DFT results

GGA-PBEsol predicts that CoRhNi4Al8 in P2/m has a mean atomic volume of 13.1 Å^3/atom.
r2SCAN+rVV10 gives a (100)-oriented tetragonal MnRh$_2$Sb surface (4.1 Å thick film) (remark: doubtful: it includes the strain energy of another functional's geometry) a surface energy γ of 1.75 J/m².
DFT-LDA gives lead at the tellurium position (site 3 of 3) in alpha-As$_2$Te$_3$ in C2/m (site fraction 1/18) (remark: doubtful: it includes the strain energy of another functional's geometry) a substitution energy E$_{sub}$ of 0.88 eV.
GGA-PBEsol predicts that monoclinic Co$_2$AlSi$_2$ in C2/m has a mean atomic volume of 12.0 Å^3/atom.
r2SCAN meta-GGA gives sulfur at the oxygen position (3-fold site) in beta-ZnMoO$_4$ (site fraction 1/32) a unit cell dimension a of 4.729 angstrom, a lattice parameter b of 5.799 angstrom, a unit-cell parameter c of 4.903 angstrom, an average of the 3 shortest interatomic distances from the doping site of 2.331 angstrom and a relative change in volume per atom of 2.794 %.
r2SCAN meta-GGA predicts that PoS2 in Fm-3m has a unit cell dimension a of 6.646 angstrom, a mass per unit volume of 6.180 g/cc, a mean nearest-neighbour (NN) spacing of 2.878 angstrom and an average distance between S and its 4 nearest neighbours of 2.878 angstrom.
HSE06 hybrid DFT predicts that orthorhombic Ti$_4$TaNbP$_2$ in Amm2 has a calculated E$_{gap}$ of 0.00 eV.
PET-OMat-S (machine-learned potential) gives monoclinic Ta$_2$Nb$_2$Ru$_5$Co in Cm a VRH shear modulus G of 95.20 GPa, a modulus of elasticity (Hill average) of 252.5 GPa, a Γ-point frequency of the computational cell's topmost phonon branch of 240.5 cm-1, an E$_{mix}$ (ref. Nb$_4$Ru$_5$Co and Ta$_4$Ru$_5$Co, both C2/m) of 0.110 meV per atom, a ν$_{VRH}$ of 0.326 and a longitudinal wave speed c$_L$ in a polycrystal of 5.531 km s⁻¹.